| crystal | symmetry | method | result |
|---|---|---|---|
| PuTlBr6 | R-3 | r2SCAN+rVV10 shifted to the HSE06 gap | ordinary index no at 589 nm (E ⊥ c) 2.28; real part of the refractive index for E ∥ c at 589 nm 2.57 |
| Pb4SnSe5 | R-3m | r2SCAN+rVV10 shifted to the HSE06 gap | ordinary index no at 589 nm (E ⊥ c) 5.53; real part of the refractive index for E ∥ c at 589 nm 5.51 |
| CaTl2GeCl6 | R-3 | r2SCAN+rVV10 shifted to the HSE06 gap | ordinary index no at 589 nm (E ⊥ c) 2.06; real part of the refractive index for E ∥ c at 589 nm 2.02 |
| LiMn2P2O8 | P21 | r2SCAN+U shifted to the HSE06 gap | refractive index at 589 nm at 4° to the c axis 0.21; refractive index nb at 589 nm 0.92; refractive index (589 nm, nearly ⊥ bc plane) 1.80 |